formula  space group  system  theory  remark  result
Pb2SnSTe2  Imm2, No. 44  -  r²SCAN  -  volume 31.5 Å³ per atom
Hf3Zn2Ga  P-3m1  -  BEEF-vdW  -  formation energy -0.22 eV per atom
PtSSe  C2/m, No. 12  (100) plane strained biaxially by +2.4%  HSE06+D3(BJ)  without LO-TO splitting  highest zone-center phonon 348 cm⁻¹
ScNbP2  R-3m, No. 166  -  r²SCAN  -  formation energy -1.25 eV per atom
GaAl7N4Sb4  R3m, No. 160  -  HSE06  -  density of states within about 0.4 eV of the Fermi level 0.192 states/eV per atom
ordered GeSe0.5Te0.5  R3m, No. 160  -  PBEsol on HSE06 bands + spin-orbit coupling  -  electron mobility at 300 K (mean over directions) 254.8 cm²/(V s); electron mobility at 300 K (in the basal plane) 228.2 cm²/(V s); electron mobility at 300 K (along c) 307.9 cm²/(V s); electron mobility at 300 K (in the strained plane, on average) 228.2 cm²/(V s); electron mobility at 300 K (normal to the strained plane) 307.9 cm²/(V s); hole mobility at 300 K (mean over directions) 170.0 cm²/(V s)
Cs2KZrOH5  I4mm, No. 107  [100] axis strained uniaxially by +1%  r²SCAN  without LO-TO splitting  highest zone-center phonon 1452 cm⁻¹
ordered In0.5Ga0.5Te  I4/mcm, No. 140  [100] axis strained uniaxially by -1.5%  PBEsol  -  calculated band gap 0.00 eV
Ba5SrTe2Se4  C2/m  -  r²SCAN  -  hole mass (harmonic mean over directions) 0.568 m_e
ZrVAs2  P63mc, No. 186  -  r²SCAN  not the ground state  magnetic moment 0.57 μB per atom
Sn2Pt2S6TeSe  Cm, No. 8  -  PET-MAD-S 1.6 (machine-learned potential)  doubtful: it includes the strain energy of another functional's geometry  energy of mixing from SnPtS3Se and SnPtS3Te in the P3m1 structure -1.517 meV/atom
moncheite (PtTe2)  -  [11-20] axis strained uniaxially by +0.5%  HSE06  without LO-TO splitting  highest zone-center phonon 176 cm⁻¹